Computed values

C6N4 (P21/c), at 1 GPa | PET-OMat-S+D3(BJ) (machine-learned potential) | lowest ω_opt(Γ) (< 0 if imaginary): 47.24 cm⁻¹
corundum V₂O₃ (No. 167), -3% biaxial strain in the (10-10) plane | MACE-MPA-0 (machine-learned potential) | strain energy per atom: 14.35 meV atom⁻¹ | ⟨σ∥⟩ (tension positive): -7.289 GPa
HfMn₂O₆ (No. 162) | DFT-r2SCAN (remark: not the ground state) | formation enthalpy: -2.61 eV/atom
In₄BSb₅ (No. 44), +1% biaxial strain in the (001) plane | DFT-HSE06 | cell volume per atom: 31.3 Å^3/atom
GeSbTe₃ (No. 160), -0.8% uniaxial strain along [1-100] | DFT-HSE06 | calculated Eg: 0.00 eV
MgCd2HgSe4 (P3m1), on the lattice of MgCd2HgS4 | HISS+SOC | calculated direct gap Eg,dir: 1.714 eV
ordered CsK₀.₅Rb₀.₅AgP (No. 6) | DFT-PBEsol | formation enthalpy: -0.32 eV/atom
Rh2Sn3Pb (Fmm2) | PET-MAD-S 1.6 (machine-learned potential) | cell volume per atom: 20.4 Å^3/atom
Ta₂Nb₅ (No. 166) | BEEF-vdW | near-Fermi-level density of states (DOS, window half-width ≈ 0.2 eV): 1.474 states/eV per atom
AgAuAl2O4 (P-6m2) | PET-MAD-S 1.6 (machine-learned potential) | lowest ω_opt(Γ) (< 0 if imaginary): 57.31 cm⁻¹ | mean phonon thermal conductivity κph at a temperature of 300 K: 36.96 W m⁻¹ K⁻¹ | in-plane (⊥ c) lattice thermal conductivity at room temperature: 42.62 W m⁻¹ K⁻¹ | c-axis component of the lattice thermal conductivity tensor at room temperature: 25.64 W m⁻¹ K⁻¹ | isotopically pure lattice thermal conductivity κ_pure at room temperature, averaged over x, y and z: 37.23 W m⁻¹ K⁻¹
ordered AgAl₀.₅Ga₀.₅S₁.₅Te₀.₅ (No. 1) | DFT-HSE06 (remark: doubtful) | hole conductivity effective mass (directional harmonic mean): 0.478 m_e
GaAs (No. 194) | DFT-PBEsol | crystal density: 6.361 g/cc | ⟨dNN⟩: 2.664 Å | cell length a: 3.703 Å | unit-cell parameter c: 6.359 Å | average distance from the Ga site to its 6 nearest neighbors: 2.664 Å [lab value: GaAs (zincblende, F-43m): density 5.32 g/cm³ (300 K)]